Computed values

Q: What does RPBE ΔSCF on r²SCAN+rVV10 geometries give for a surface Ru atom (bonded to O and 9 Ru, and to Cl of the adsorbate; 1.1 Å below the adsorbate-free surface's top heavy atom; one of 2 alike) beside reacted MoOCl4 (split into Cl3MoO (on O and Ru) and Cl (on Ru)) on (2×2)-O_hcp/Ru(0001) at θ_O = 0.25 (surface concentration Γ = 0.99 nm⁻²) (remark: its lab check passed, but had no case like this; other products may be lower)?
A: The core-level Ru 3d5/2 binding energy (from the Fermi level, calibrated to one measured line) is 280.14 eV and the core-level Ru 3d5/2 binding-energy shift (relative to the substrate's own line) is 0.15 eV.